First-principles data

According to optB88-vdW, the CuScCaSe3 (001) surface (space group No. 11) (film thickness 16.9 Å) has an E_vac − E_CBM of 4.5 eV.
According to HSE06, neutral W_Mo (6-fold site) in Mo5W5Ge6 (space group No. 1) (calculated in a cell of 32 atoms) has a density of states within about 0.4 eV of the Fermi energy of 0.483 states/eV per atom.
At the rVV10 level, Ti2N2Se (space group No. 12) shows a theoretical band-gap energy of 0.0 eV.
At the HSE12s level, a film with its surfaces parallel to the (0001) planes of CuPt2 (ca. 13 Å thick, outermost platinum exchanged for nickel) shows a theoretical band-gap energy of 0.0 eV.
At the PBEsol level, Mn substituting for Cu in MgCuSb (space group Pnma) (1 in 8) shows a density of states within about 0.4 eV of the Fermi energy of 0.251 states/eV per atom, a spin polarization around the Fermi energy of -36.21 %, a cell spin magnetic moment of 3.555 μB and a largest single-site spin moment (m_max) of 3.226 μB.
According to HISS, a film with its surfaces parallel to the (100) planes of BiMgS2Br (~13 Å thick, indexed on the ordered crystal's axes, outermost Bi replaced by In) has a theoretical band-gap energy of 2.8 eV.
According to GAM, S_Te in Hf3Te (space group No. 1) (sublattice concentration 1/8) (remark: doubtful: it includes the strain energy of another functional's geometry) has an energy of substitution of -0.8 eV.
At the rVV10 level, Sb_S (site 3 of 3) in Mo2W2S3Te5 (space group No. 156) (sublattice concentration 1/12) (remark: doubtful: the moment doesn't fit the electron count, so bands are partly filled on this k-mesh) shows a cell spin magnetic moment of 0.531 μB and a largest single-site spin moment (m_max) of 0.075 μB.
At the r²SCAN level, Zn5Rh2La (space group No. 71) shows a cell length a of 4.013 Å, a b lattice parameter of 7.475 Å, a length of lattice vector c of 9.278 Å, a theoretical density of 8.014 g/cm³, an average distance from each atom to its closest neighbor of 2.550 Å and a closest atom–atom distance of 2.456 Å.
According to HISS, neutral C_N in ZnHgC4N4S4 (space group No. 1) (calculated in a cell of 28 atoms) (remark: doubtful) has a theoretical widest DOS gap near the Fermi level EF of 2.110 eV.
In the lab, InP (cubic (-43m), F-43m) shows a band gap of 1.35 eV. At the r²SCAN level, indium phosphide (space group No. 136) shows a theoretical minimum direct band gap of 1.169 eV.
At the LAK level, P_S (next to 3 Sn) in SnHfS2Se2 (space group No. 12) (sublattice concentration 1/8) (remark: doubtful) shows a cell spin magnetic moment of 1 μB and a largest single-site spin moment (m_max) of 0.217 μB.
According to HSE06, the WTiO3 (100) surface (space group No. 12) (film thickness 10.4 Å) has a vacuum work function of 3.8 eV.
According to PBEsol, neutral Mg_i in Ga3Ag3Mg (space group No. 148) (vs. pure elements, 28 atoms/cell) has an energy of formation of -0.8 eV.
According to r2SCAN+D4, the (100) surface of BaGaAlTe4 (space group P4/nbm) (12.6 Å film) has an E_vac − E_CBM of 3.9 eV.
According to r2SCAN+D3(BJ), a two-dimensional (2D) nanosheet of ScSbSe2Te (space group No. 8) (1 layer thick) has a formation enthalpy of -0.9 eV per atom.